First-principles data

- orthorhombic hafnium zirconium oxide (HfZrO$_{4}$) [No. 18]: HSE net spin moment 0.00 μB/atom
- orthorhombic Ni-Cu-Al compound NiCuAl [No. 63]: r²SCAN cell volume per atom 11.7 Å³ per atom
- orthorhombic Ca-Cu-Sn compound Ca$_{2}$Cu$_{2}$Sn$_{3}$ [No. 63]: r²SCAN Wulff-shape surface energy Σγ_hkl A$_{hkl}$/ΣA_hkl 0.70 J/m2, Wulff area ratio A$_{hkl}$/A$_{total}$ for the dominant form 41 %, flatness of the Wulff polyhedron 1.037, elongation of the Wulff shape 1.04, sphericity of the Wulff shape 0.94, nanoparticle formation energy (size 5 nm) -0.286 eV atom⁻¹
- monoclinic MgAg$_{2}$SiSe$_{3}$S [No. 8]: r²SCAN modulus of rigidity (G) 16 GPa, tensile modulus 43 GPa
- Nb3SeS3 [P63/m]: r²SCAN theoretical bandgap 0.00 eV
- orthorhombic strontium gadolinium oxide (SrGd$_{2}$O$_{4}$) [No. 62], (0 0 1) face: r²SCAN (remark: with the H2O split) E$_{ads}$ (H$_{2}$O, metal/metalloid ion site) -1.62 eV, ΔΔE_ads(CO − H$_{2}$O) at a metal/metalloid ion site 1.22 eV
- orthorhombic MgSiN$_{2}$, (0 1 0) face: DD-RSH-CAM, as a correction to r²SCAN+rVV10 ionisation energy (DD-RSH-CAM) 6.99 eV, DD-RSH-CAM electron affinity 0.49 eV
- tetragonal hafnium nitride (Hf$_{8}$N$_{5}$) [No. 115], interstitial helium (He$_\text{i}$): r²SCAN He–host binding energy for a single guest atom -3.26 eV, ΔV$_{rel}$(He_i) 4.0 Å3, change in the cell's net magnetic moment due to a single helium interstitial 0.00 Bohr magnetons